First-principles data

Compound, Symmetry, Method, Result
K₂CoBr₂F₂, #12, r2SCAN+U, principal component of the electric field gradient at the potassium site 0.64 ×10²¹ V/m²; EFG asymmetry parameter η at the K site 0.68; size of the K NMR quadrupolar coupling C_Q 0.929 MHz; highest K NQR frequency 0.499 MHz; principal component of the electric field gradient at the cobalt site 9.67 ×10²¹ V/m²; EFG asymmetry parameter η at the Co site 0.32
Hf4InAl, C2/m, DFT (r2SCAN), principal component of the electric field gradient at the indium site 13.4 ×10²¹ V/m²; EFG asymmetry parameter η at the In site 0.48; size of the In NMR quadrupolar coupling C_Q 251 MHz; highest In NQR frequency 41.0 MHz; principal component of the electric field gradient at the aluminum site -2.21 ×10²¹ V/m²; EFG asymmetry parameter η at the Al site 0.91
Ba₃Zr₂Se₇, #139, r2SCAN+rVV10, principal component of the electric field gradient at the zirconium site -1.29 ×10²¹ V/m²; EFG asymmetry parameter η at the Zr site 0.00; size of the Zr NMR quadrupolar coupling C_Q 5.48 MHz; highest Zr NQR frequency 1.64 MHz
BaSr4, C2/m, DFT (r2SCAN), principal component of the electric field gradient at the barium site 0.40 ×10²¹ V/m²; EFG asymmetry parameter η at the Ba site 0.17; size of the Ba NMR quadrupolar coupling C_Q 2.28 MHz; highest Ba NQR frequency 1.14 MHz
MoB, I41/amd, DFT (r2SCAN), principal component of the electric field gradient at the molybdenum site 0.90 ×10²¹ V/m²; EFG asymmetry parameter η at the Mo site 0.81; size of the Mo NMR quadrupolar coupling C_Q 0.478 MHz; highest Mo NQR frequency 0.130 MHz; principal component of the electric field gradient at the boron site -0.27 ×10²¹ V/m²; EFG asymmetry parameter η at the B site 0.16
C₁₄H₁₁IN₂S, #2, r2SCAN+rVV10, principal component of the electric field gradient at the sulfur site -26.7 ×10²¹ V/m²; EFG asymmetry parameter η at the S site 0.64; size of the S NMR quadrupolar coupling C_Q 44.8 MHz; highest S NQR frequency 23.9 MHz; principal component of the electric field gradient at the iodine site 111 ×10²¹ V/m²; EFG asymmetry parameter η at the I site 0.04
Sr2Pd9Sn4, P-3m1, DFT (r2SCAN), principal component of the electric field gradient at the strontium site -4.35 ×10²¹ V/m²; EFG asymmetry parameter η at the Sr site 0.00; size of the Sr NMR quadrupolar coupling C_Q 32.1 MHz; highest Sr NQR frequency 5.34 MHz
Sr₃Zn₂Ga, #123, DFT (r2SCAN), principal component of the electric field gradient at the zinc site 0.86 ×10²¹ V/m²; EFG asymmetry parameter η at the Zn site 0.00; size of the Zn NMR quadrupolar coupling C_Q 2.55 MHz; highest Zn NQR frequency 0.764 MHz; principal component of the electric field gradient at the gallium site -3.09 ×10²¹ V/m²; EFG asymmetry parameter η at the Ga site 0.00